1. In5P4As (space group I-4), (100) surface, 9.3 Å film: HLE16 ionization energy 5.36 eV
2. double perovskite Sr2YSbO6(010), 11.7-Å-thick slab: rev-vdW-DF2 ionization energy 5.93 eV
3. tetragonal BZrN2Cl(100) (space group I-4m2), 7.8-Å-thick slab: PBEsol ionization energy 6.42 eV
4. Mo3S5Te, sheet: MS0 (remark: doubtful) ionization energy 5.40 eV
5. orthorhombic CaBi2O4(010) (space group Fdd2), 6.0-Å-thick slab: LDA ionization energy 5.55 eV
6. α-lithium iridate(010), 8.4-Å-thick slab: r2SCAN+rVV10 ionization energy 5.50 eV
7. tetragonal cadmium(II) oxide(100) (space group I4/m), 9.0-Å-thick slab: HISS ionization energy 6.06 eV
8. Rb2AgRhCl6, (10-10) slab, thickness: approx. 12 Å, indexing: ordered cell, substitution: Na for outermost Rb: HSE06 ionization energy 6.68 eV
9. NaLi2AgI4 (space group I-42m), (100) surface, 6.6 Å film: r2SCAN ionization energy 6.03 eV
10. rhombohedral MgPb4S2Se3(11-20) (space group R3m), 6.2-Å-thick slab: PBEsol (remark: doubtful: the cells may differ in a second way, such as a distortion that only some of them made, so their differences needn't come from the stated change) ionization energy 4.57 eV
11. monoclinic Mg2Cd3Se2Te3(010) (space group Cm), 4.5-Å-thick slab: BEEF-vdW ionization energy 5.95 eV
12. orthorhombic Cd3HgSe4(110) (space group Pmc21), 11.3-Å-thick slab: vdW-DF-cx ionization energy 5.70 eV